| compound | symmetry | functional | result |
|---|---|---|---|
| Na2CrZr2S6 | C2/m | r²SCAN | site-resolved magnetic moment (Cr) 2.62 μB; site-resolved magnetic moment (Zr) -0.18 μB |
| CsTlCaCl₆ | P312, trigonal | r2SCAN+rVV10 shifted to the HSE06 gap | optical absorption edge at 1 μm⁻¹ (direct transitions only) 3.97 eV; calculated onset–gap separation (E_onset − E_gap) 0.17 eV; optical absorption edge at 10 μm⁻¹ (direct transitions only) 4.11 eV; coefficient of direct absorption for 589 nm light 0.00 per μm; photovoltaic efficiency limit of a 0.5 μm film from direct optical transitions 0.1 % |